## freestanding Hf₀.₅Zr₀.₅O₂ membrane with (011) faces and 12 cation layers, derived from the centrosymmetric Pbcn polymorph, indexed on a 4.9 × 5.7 × 5.2 Å cell, Hf and Zr in alternate planes, bare
r2SCAN+rVV10 results
remark: this method missed its lab check
percentage change from bulk in the separation of cation layers 1 and 2 (labelled from the surface whose vacuum level is higher): -19.1 %
percentage change from bulk in the separation of cation layers 2 and 3 (labelled from the surface whose vacuum level is higher): 2.1 %
percentage change from bulk in the separation of cation layers 3 and 4 (labelled from the surface whose vacuum level is higher): 4.0 %
percentage change from bulk in the separation of cation layers 4 and 5 (labelled from the surface whose vacuum level is higher): -2.6 %
percentage change from bulk in the separation of cation layers 5 and 6 (labelled from the surface whose vacuum level is higher): -0.8 %
percentage change from bulk in the separation of cation layers 6 and 7 (labelled from the surface whose vacuum level is higher): 1.4 %